Crystal	Symmetry	Functional	Remark	Result
Al3As3BSb	Amm2, No. 38	OFR2	-	direction-averaged hole mass mh (harmonic mean) 0.234 m₀
Bi4S4Sn	C2/m, No. 12	PET-OMat-S (machine-learned potential)	-	V/N 31.1 A^3/atom
Ni3GeSe2	P63/mmc	PET-OMat-S (machine-learned potential)	doubtful: it includes the strain energy of another functional's geometry	formation enthalpy -0.24 eV/atom
Au2GeO3	Cc, No. 9	DFT (PBEsol)	-	electron effective mass 0.70 m₀